Computed values

At the MS2 level, Sn3Ge5 (Pm) shows a formation energy of 0.09 eV/atom.
At the PBEsol level, a two-dimensional crystal of PbBr2 (isotropic in-plane strain of +2.4%) shows an electron affinity of 4.37 eV.
At the WC level, LuTaO4 (I-4m2, No. 119) shows a formation energy of -3.21 eV/atom.
At the PBEsol level, Al4AsSb3 (I-42m, No. 121) (biaxial ε∥ = -2.4%, (001) plane) shows a length of lattice vector a of 5.902 Å, a cell parameter along the c axis of 12.36 Å, a mass per unit volume of 4.227 g/cm^3, an avg. NN distance rNN of 2.534 Å, a shortest Al nearest-neighbour distance of 2.469 Å and a longest Al–X distance (X = first-shell neighbor) of 2.656 Å.
According to PBE, Ge3Si3N8 (R-3m, No. 166) (biaxial ε∥ = +0.5%, (0001) plane) has a strain component in the direction normal to (0001) of -0.140 %.
According to PET-OMAD-S+D3(BJ) (machine-learned potential), CdMg4S4Te (R3m) (+1% biaxial strain in the (0001) plane) has a cell volume per atom of 24.2 Å³ per atom.
At the PBE+D3 level, InGaAl2N4 (I-4, No. 82) shows a cell volume per atom of 12.0 Å³ per atom.
According to SevenNet-0 (machine-learned potential), wurtzite BeO (P63mc, No. 186) has a c44 of 125.2 GPa. Experimentally, BeO (P63mc) has a C44 of 147.7 GPa (wurtzite, single crystal, 298 K, adiabatic).